DFT-LDA gives trigonal HfSiCSn (space group P3m1) a total density of states (TDOS) at E_F of 0.579 states/eV per atom. GFN1-xTB (tight binding) predicts that a nanosheet of NbS2 (biaxial strain ε_∥ = +1%) has a total density of states (TDOS) at E_F of 1.931 states/eV per atom, an E_strained − E_unstrained of 1.911 meV per atom and a mean in-plane 2D stress (positive = tensile) of 0.820 N/m. DFT-LDA gives CuFe7C2 (space group P4/mmm) (-1% biaxial strain in the (001) plane) (remark: doubtful) a total density of states (TDOS) at E_F of 0.579 states/eV per atom and an E_strained − E_unstrained of 3.770 meV per atom. DFT (PBEsol) predicts that hexagonal TaCo3 (space group P6_3/mmc) (at p = 5 GPa) has a total density of states (TDOS) at E_F of 0.814 states/eV per atom and a H − H(R-3m) of 6.83 meV per atom. GFN1-xTB (tight binding) gives TiMoSe4 (space group P-6m2) (at 6 GPa) a total density of states (TDOS) at E_F of 0.366 states/eV per atom. DFT-LDA gives fcc Pt ((111) biaxial strain, ε_∥ = +2.4%, ε_⊥ = 0) a total density of states (TDOS) at E_F of 1.963 states/eV per atom, an average v_F of 4.078 10⁵ m/s, an E_strained − E_unstrained of 32.67 meV per atom and a mean in-plane stress (negative in compression) of 13.60 GPa. DFT (PBEsol) gives tetragonal Ca2HfVO6 (space group P4/mmm) a total density of states (TDOS) at E_F of 0.303 states/eV per atom and a spin polarisation near the Fermi level of 81.98 %. PW91 gives hcp Al (space group P63/mmc) a total density of states (TDOS) at E_F of 0.425 states/eV per atom. DFT (PBEsol) gives cubic CuZnH3 (space group Pm-3m) a total density of states (TDOS) at E_F of 0.227 states/eV per atom. DFT (PBE) predicts that hexagonal Mn3Co3AsP2 (space group P-62m) has a total density of states (TDOS) at E_F of 0.489 states/eV per atom, a spin polarisation near the Fermi level of -47.29 % and a maximum local spin moment of 2.843 μ_B. r2SCAN meta-GGA predicts that Si4Ge3C (space group P-43m) (+3% biaxial strain in the (001) plane, other dimensions held) has a total density of states (TDOS) at E_F of 0.039 states/eV per atom, an E_strained − E_unstrained of 23.09 meV per atom and a mean in-plane stress (negative in compression) of 6.391 GPa. DFT (PBEsol) gives PtPdCo2Si4 (space group Pm) (-3% uniaxial strain along [010], other dimensions held) a total density of states (TDOS) at E_F of 0.284 states/eV per atom. r2SCAN meta-GGA gives trigonal Ge2Ga2Te5 (space group P-3m1) (constrained to the Ge2Sb2Te5 lattice) a total density of states (TDOS) at E_F of 0.366 states/eV per atom. revTPSS gives cubic K2HgBiF6 (space group Fm-3m) a total density of states (TDOS) at E_F of 0.320 states/eV per atom. DFT (PBE) predicts that hexagonal MoP (space group P6_3/mmc) (remark: doubtful) has a total density of states (TDOS) at E_F of 0.459 states/eV per atom. AM05 predicts that antiperovskite Sc3InN (space group Pm-3m) (remark: doubtful) has a total density of states (TDOS) at E_F of 0.461 states/eV per atom. DFT (PBEsol) gives tetragonal Ba2NbZrO6 (space group P4/mmm) a total density of states (TDOS) at E_F of 0.216 states/eV per atom. rVV10 predicts that trigonal Ge2InGaTe5 (space group P3m1) (at p = 1 GPa) has a total density of states (TDOS) at E_F of 0.385 states/eV per atom. DFT-LDA predicts that Ba2TiNbSe6 (space group P-3m1) (on the lattice of Ba2TiNbS6) (remark: doubtful) has a total density of states (TDOS) at E_F of 0.171 states/eV per atom. DFT (PBEsol) predicts that tetragonal TiNbO4 (space group I-4m2) (at p = 7.5 GPa) has a total density of states (TDOS) at E_F of 0.635 states/eV per atom. DFT (PBE) gives rock-salt InN (space group Fm-3m) a total density of states (TDOS) at E_F of 0.013 states/eV per atom, a shear modulus (VRH average) of 95.22 GPa, an aggregate Young's modulus Y (VRH) of 238.2 GPa, an elastic stiffness constant C11 of 251.8 GPa, an elastic stiffness constant C12 of 113.1 GPa and an elastic stiffness constant C44 of 117.8 GPa. r2SCAN meta-GGA predicts that tetragonal Y2TiAlO6 (space group P4/mmm) has a total density of states (TDOS) at E_F of 0.329 states/eV per atom. AM05 gives tetragonal Co2ZrTi2 (space group I4/mmm) a total density of states (TDOS) at E_F of 1.414 states/eV per atom. DFT-LDA predicts that Pb2TaTiO6 (space group Fm-3m) has a total density of states (TDOS) at E_F of 0.269 states/eV per atom. DFT (PBEsol) gives orthorhombic TiNbGe2 (space group Amm2) a total density of states (TDOS) at E_F of 0.457 states/eV per atom, an average v_F of 5.615 10⁵ m/s, a shear modulus (VRH average) of 43.82 GPa, an aggregate Young's modulus Y (VRH) of 119.7 GPa, a Poisson's ratio (Hill) of 0.366 and a polycrystalline P-wave velocity of 5.315 km s⁻¹. r2SCAN meta-GGA predicts that hexagonal Gd2Au2GaP (space group P-6m2) has a total density of states (TDOS) at E_F of 0.520 states/eV per atom, a spin polarisation near the Fermi level of 54.56 % and a maximum local spin moment of 7.124 μ_B. WC predicts that orthorhombic CoFe (space group Cmm2) ((010) biaxial strain, ε_∥ = +4.5%, ε_⊥ = 0) has a total density of states (TDOS) at E_F of 0.998 states/eV per atom, a spin polarisation near the Fermi level of -69.72 % and a maximum local spin moment of 2.656 μ_B. As measured, unstrained CoFe (Pm-3m) has an ordered moment of 2.9 μB (for Fe). DFT (PBEsol) predicts that hexagonal Ti3Co3SiGe2 (space group P-62m) has a total density of states (TDOS) at E_F of 1.014 states/eV per atom and a maximum local spin moment of 0.000 μ_B. DFT (PBE) gives orthorhombic MgFeAu (space group Amm2) (at p = 5 GPa) a total density of states (TDOS) at E_F of 0.696 states/eV per atom, a spin polarisation near the Fermi level of -52.73 % and a maximum local spin moment of 2.621 μ_B. DFT-LDA predicts that trigonal HfZr2CN2 (space group P3m1) (at p = 8 GPa) has a total density of states (TDOS) at E_F of 0.308 states/eV per atom. DFT (PBE) predicts that hexagonal Cd2SbI (space group P-6m2) (at p = 0.5 GPa) has a total density of states (TDOS) at E_F of 0.382 states/eV per atom and an average v_F of 5.642 10⁵ m/s. DFT (PBE) gives trigonal Ag2O (space group P-3m1) (constrained to the Ag2F lattice) a total density of states (TDOS) at E_F of 1.108 states/eV per atom, an average v_F of 1.930 10⁵ m/s, a shear modulus (VRH average) of 16.79 GPa, an aggregate Young's modulus Y (VRH) of 45.50 GPa, an elastic stiffness constant C11 of 93.40 GPa and an elastic stiffness constant C12 of 50.34 GPa.